formula & symmetry & method & remark & top optical phonon [cm⁻¹] \\
\hline
Ta3Nb3C4 & P3m1, no. 156 & PET-OMAD-S (machine-learned potential) & without LO-TO splitting & 672 \\
TiCo2Ni & P4/mmm, no. 123 & MACE-MPA-0 (machine-learned potential) & without LO-TO splitting & 289 \\